Calculated properties

At the r²SCAN level, tetragonal MgIrZn2 (I4/mmm, #139) shows a density of states within about 0.2 eV of the Fermi energy of 0.333 states/eV per atom and an average v_F of 7.420 10⁵ m/s.
At the PBEsol level, a monoclinic Au3CuIn(110) slab (P2_1/c, #14) (8.7 Å film) shows a density of states within about 0.2 eV of the Fermi energy of 0.322 states/eV per atom.